Computed values

Au self-diffusion in bulk fcc Au by r2SCAN (remark: this method missed its lab check) → migration barrier of the Au vacancy 0.51 eV, migration barrier of the Au self-interstitial 0.01 eV